Simulation summary

Formula  Symmetry  System  Theory  Result
CrFe2Te4  Cm  on the lattice of CrV2Te4  PBEsol+DMFT  largest persistent d-electron local moment in the paramagnet 3.290 Bohr magnetons; highest instantaneous on-site magnetic moment of the d electrons 3.542 Bohr magnetons
VSe2  R3m  on the lattice of TaSe2  PBEsol+DMFT  largest persistent d-electron local moment in the paramagnet 0.721 Bohr magnetons; highest instantaneous on-site magnetic moment of the d electrons 1.958 Bohr magnetons; m*/m_band 1.727
SrCa2CuSi2O8  P-3m1  -  PBEsol+DMFT  largest persistent d-electron local moment in the paramagnet 0.920 Bohr magnetons; highest instantaneous on-site magnetic moment of the d electrons 0.962 Bohr magnetons
CrNi2Al  P4/mmm  -  PBEsol+DMFT  largest persistent d-electron local moment in the paramagnet 3.755 Bohr magnetons; highest instantaneous on-site magnetic moment of the d electrons 3.947 Bohr magnetons